First-principles data

## Ta2Si3C5 (space group P3m1), -0.75% uniaxial strain along [0001]
r2SCAN meta-GGA results
remark: without LO-TO splitting
top zone-centre optical mode: 830 cm⁻¹

## MgCdSe2 (space group P2_1/m)
r2SCAN meta-GGA results
remark: without LO-TO splitting
top zone-centre optical mode: 309 cm⁻¹

## InSnBi (space group F-43m)
PET-OMAD-S (machine-learned potential) results
remark: without LO-TO splitting
top zone-centre optical mode: 103 cm⁻¹

## K3ScCl6 (space group R-3)
DFT-LDA results
remark: without LO-TO splitting
top zone-centre optical mode: 305 cm⁻¹

## Sc3CoPt2 (space group P4/mmm)
r2SCAN meta-GGA results
remark: without LO-TO splitting
top zone-centre optical mode: 284 cm⁻¹

## γ′-trinickel aluminide
EAM (force field) results
remark: without LO-TO splitting
top zone-centre optical mode: 373 cm⁻¹

## fct CoPt
AM05 results
remark: without LO-TO splitting
top zone-centre optical mode: 240 cm⁻¹

## TaPtNi2 (space group I4/mmm)
HSE06 hybrid DFT results
remark: without LO-TO splitting
top zone-centre optical mode: 225 cm⁻¹

## Bi2STeF2 (space group P3m1)
r2SCAN+D3(BJ) results
remark: without LO-TO splitting
top zone-centre optical mode: 265 cm⁻¹

## Ta4CO (space group C2/m), at the lattice parameters of Ta4CN
r2SCAN meta-GGA results
remark: without LO-TO splitting
top zone-centre optical mode: 659 cm⁻¹

## Cd3SeTe2 (space group P63mc)
r2SCAN meta-GGA results
remark: without LO-TO splitting
top zone-centre optical mode: 190 cm⁻¹

## NiAlGe (space group F-43m), external pressure of 16 GPa
AM05 results
remark: without LO-TO splitting
top zone-centre optical mode: 357 cm⁻¹

## Mg3RhAg2 (space group P4/mmm)
PET-MAD-S 1.6 (machine-learned potential) results
remark: without LO-TO splitting
top zone-centre optical mode: 323 cm⁻¹

## PtAg3 (space group Pm-3m), -1% [001] uniaxial strain
MACE-MPA-0 (machine-learned potential) results
remark: without LO-TO splitting
top zone-centre optical mode: 163 cm⁻¹

## K2BaSnI6 (space group R3), +0.8% [11-20] uniaxial strain
r2SCAN meta-GGA results
remark: without LO-TO splitting
top zone-centre optical mode: 107 cm⁻¹

## LiCaAs (space group P6_3/mmc)
PET-OMat-S (machine-learned potential) results
remark: without LO-TO splitting
top zone-centre optical mode: 422 cm⁻¹